crystal; space group; system; theory; remark; result
rhombohedral AlGaO₃; R3c; (11-20) surface, 9.8 Å thick; HSE06@PBE; -; ionization energy 8.4 eV
rock-salt LuSe; Fm-3m; (110) surface, 4.0 Å film; GGA-PBE; -; specific surface energy 0.8 J m-2
orthorhombic ordered W₀.₈Mo₀.₂; Fmmm; (010) surface, 4.5 Å thick; r2SCAN meta-GGA; doubtful: it includes the strain energy of another functional's geometry; specific surface energy 3.3 J m-2
4H-SiC; -; (10-10) surface, 8.0-Å-thick slab passivated with hydrogen; GGA-PBE; -; E_surf with the bulk solid and H₂ molecules as reference states -0.067 J m-2